* Hf2ZnN (space group Cmcm, no. 63), (010)-oriented surface: RPBE adsorption energy of whole CO in RPBE -1.10 eV
* Hf2Zr3N4 (space group P-3m1), (10-13) surface: RPBE adsorption energy of whole CO in RPBE -2.76 eV